Computed values

At the r²SCAN level, C (space group Fd-3m) (in compression along [100], other stresses relaxed) shows a transverse strain ε_[010] under an applied compressive strain of 24% of 7.3 %, a transverse strain ε_[010] under an applied compressive strain of 26% of 8.6 %, a transverse strain ε_[010] under an applied compressive strain of 28% of 10.0 % and a transverse strain ε_[010] under an applied compressive strain of 30% of 11.5 %.
According to r²SCAN, SiC (space group P6_3mc) (4H polytype, in tension along [2-1-13], other stresses relaxed) has a [01-10] lateral strain at a longitudinal tensile strain of 15% of -0.4 %, a [01-10] lateral strain at a longitudinal tensile strain of 16.5% of -0.4 %, a [01-10] lateral strain at a longitudinal tensile strain of 17.5% of -0.4 %, a [01-10] lateral strain at a longitudinal tensile strain of 18.8% of -0.3 % and a [01-10] lateral strain at a longitudinal tensile strain of 20% of -0.3 %.
According to r²SCAN, TaN (space group Fm-3m) (in tension along [111], other stresses relaxed) (remark: in r2SCAN the structure is unstable, or nearly so, even before it's strained) has a transverse strain ε_⊥ orthogonal to [1-10] and the load under an applied tensile strain of 30% of -7.8 %, a transverse strain ε_⊥ orthogonal to [1-10] and the load under an applied tensile strain of 32.5% of -8.0 %, a transverse strain ε_⊥ orthogonal to [1-10] and the load under an applied tensile strain of 35% of -8.2 %, a transverse strain ε_⊥ orthogonal to [1-10] and the load under an applied tensile strain of 37.5% of -8.2 %, a transverse strain ε_⊥ orthogonal to [1-10] and the load under an applied tensile strain of 40% of -8.3 % and a transverse strain ε_⊥ orthogonal to [1-10] and the load under an applied tensile strain of 42.5% of -8.4 %.
According to r²SCAN, InSb (space group F-43m) (in tension along [100], other stresses relaxed) has a transverse strain ε_⊥ orthogonal to [010] and the load under an applied tensile strain of 30% of -7.5 % and a transverse strain ε_⊥ orthogonal to [010] and the load under an applied tensile strain of 32.5% of -8.5 %.
At the r²SCAN level, RuSi (space group Pm-3m) (in tension along [110], other stresses relaxed) (remark: past the first instability in r2SCAN) shows a transverse strain ε_⊥ orthogonal to [001] and the load under an applied tensile strain of 7.5% of -3.3 %, a transverse strain ε_⊥ orthogonal to [001] and the load under an applied tensile strain of 10% of -4.0 %, a transverse strain ε_⊥ orthogonal to [001] and the load under an applied tensile strain of 12.5% of -4.6 %, a transverse strain ε_⊥ orthogonal to [001] and the load under an applied tensile strain of 15% of -5.2 %, a transverse strain ε_⊥ orthogonal to [001] and the load under an applied tensile strain of 17.5% of -5.7 % and a transverse strain ε_⊥ orthogonal to [001] and the load under an applied tensile strain of 20% of -6.1 %.
According to r²SCAN, LiNbO3 (space group R3c) (LiNbO3-type structure, in tension along [0001], other stresses relaxed) has a transverse strain ε_⊥ orthogonal to [2-1-10] and the load under an applied tensile strain of 1% of -0.3 %, a transverse strain ε_⊥ orthogonal to [2-1-10] and the load under an applied tensile strain of 2.5% of -0.6 %, a transverse strain ε_⊥ orthogonal to [2-1-10] and the load under an applied tensile strain of 5% of -1.2 %, a transverse strain ε_⊥ orthogonal to [2-1-10] and the load under an applied tensile strain of 7.5% of -1.6 % and a transverse strain ε_⊥ orthogonal to [2-1-10] and the load under an applied tensile strain of 10% of -2.0 %.
According to r²SCAN, Ti (space group P6_3/mmc) (in tension along [0001], other stresses relaxed) (remark: in r2SCAN the structure is unstable, or nearly so, even before it's strained) has a [2-1-10] lateral strain at a longitudinal tensile strain of 45% of -8.0 %, a [2-1-10] lateral strain at a longitudinal tensile strain of 47.5% of -8.2 % and a [2-1-10] lateral strain at a longitudinal tensile strain of 50% of -8.2 %.
According to r²SCAN, Ir (space group Fm-3m) (under a constant hydrostatic pressure of 4 GPa, in tension along [100], other stresses relaxed, stress and strain counted from the hydrostatic state) (remark: past the first instability in r2SCAN) has a [010] lateral strain at a longitudinal tensile strain of 12.5% of -2.8 %, a [010] lateral strain at a longitudinal tensile strain of 15% of -3.4 %, a [010] lateral strain at a longitudinal tensile strain of 17.5% of -3.9 %, a [010] lateral strain at a longitudinal tensile strain of 20% of -4.3 %, a [010] lateral strain at a longitudinal tensile strain of 22.5% of -4.8 % and a [010] lateral strain at a longitudinal tensile strain of 25% of -5.2 %.